hydroxylated α-cristobalite SiO2(101) (single silanols, 4.9 OH/nm²), O atom (in C4H10AlO3; bonded to H and O; donating an H bond to O) of the adsorbed product of the step O-AlEt2* + O3 → O-AlEt(CH2CH2-OOOH)* (earlier: AlEt3 monomer binds at O-H and loses Et as C2H6), coverage 0.61 × 10¹⁴ cm⁻²
functional: r2SCAN+rVV10
remark: the product may have lower forms
bond length O-H: 0.98 Å
bond length O-O: 1.43 Å
hydrogen-bond length from H to its acceptor (donated to O): 2.01 Å
height above the adsorbate-free surface's top heavy atom: 0.4 Å